DFT results

formula & symmetry & system & theory & remark & result \\
\hline
Ca$_{3}$SbN & #221 & - & DFT-r2SCAN & without LO-TO splitting & highest optical phonon frequency at Γ 322 cm-1 \\
La$_{2}$FeCrO$_{6}$ & #14 & - & r2SCAN+U & - & vib. free energy (50 K) 59 meV/atom; vib. free energy (100 K) 58 meV/atom; vib. free energy (200 K) 48 meV/atom; vib. free energy (298 K) 30 meV/atom; vib. free energy (600 K) -62 meV/atom; vib. free energy (1000 K) -240 meV/atom \\
Cs2Pd3USe6 & Fmmm & - & PBEsol+U & - & highest polar LO phonon frequency 257 cm-1 \\
Ag3Sn2Si3P6 & I-43m & - & DFT-r2SCAN & - & max. thickness-shear k² 0.0 %; maximum effective transverse piezoelectric coefficient e$_{31}$,f 0.06 C/m²; maximum energy harvesting figure of merit 0 GPa \\
KLi$_{3}$Fe(C$_{2}$O$_{4}$)$_{3}$ & #15 & - & r2SCAN+U & - & average self-force constant of K 16 N/m; average self-force constant of Li 60 N/m; average self-force constant of Fe 180 N/m; average self-force constant of C 885 N/m; average self-force constant of O 423 N/m \\
Ba2MgAsP & Cmc21 & - & r2SCAN+rVV10 & - & vib. free energy (50 K) 26 meV/atom; vib. free energy (100 K) 21 meV/atom; vib. free energy (200 K) -2 meV/atom; vib. free energy (298 K) -36 meV/atom; vib. free energy (600 K) -183 meV/atom; vib. free energy (1000 K) -439 meV/atom \\
Sc4Zr3O12 & P1 & electrons & HSE06 + SOC & - & S (300 K, doping 1e+18 cm⁻³) -649 μV/K; S (300 K, doping 1e+19 cm⁻³) -451 μV/K; S (300 K, doping 1e+20 cm⁻³) -255 μV/K; S (300 K, doping 1e+21 cm⁻³) -87 μV/K \\
rubidium tetrafluoroaluminate (RbAlF$_{4}$) & #123 & hole carriers & HSE06 + SOC & - & S (300 K, doping 1e+18 cm⁻³) 793 μV/K; S (300 K, doping 1e+19 cm⁻³) 595 μV/K; S (300 K, doping 1e+20 cm⁻³) 397 μV/K; S (300 K, doping 1e+21 cm⁻³) 207 μV/K \\
BaZn$_{2}$(BO$_{3}$)$_{2}$ & #19 & - & DFT-r2SCAN & - & average Ba vibrational frequency ω$_{av}$ 90 cm-1; average Zn vibrational frequency ω$_{av}$ 189 cm-1; average B vibrational frequency ω$_{av}$ 893 cm-1; average O vibrational frequency ω$_{av}$ 484 cm-1 \\
Sr3CoScO6 & R-3c & at 300 K & r2SCAN+U & - & median group speed of heat-carrying modes in the direction of best heat conduction 3.0 km s⁻¹; κ-weighted median phonon lifetime for transport along the most conductive direction 4.5 ps \\
BaSc$_{2}$Te$_{4}$ & #62 & - & r2SCAN+rVV10 & without LO-TO splitting & highest optical phonon frequency at Γ 245 cm-1 \\
lanthanum copper oxysulfide (LaCuOS) & #129 & - & DFT-r2SCAN & - & frequency of the most intense IR-active phonon 314 cm-1; intensity of the strongest IR band 1271 km/mol; ΣI_IR 2772 km/mol; highest polar LO phonon frequency 561 cm-1 \\